Al4HfC4 (space group P-3m1) | SevenNet-l3i5 (machine-learned potential) (remark: without LO-TO splitting) | highest-frequency Γ mode without LO–TO splitting 822 cm-1